[r2SCAN] Ba2O6PbTi (P4mm, #99): conduction-band effective mass = 0.42 m₀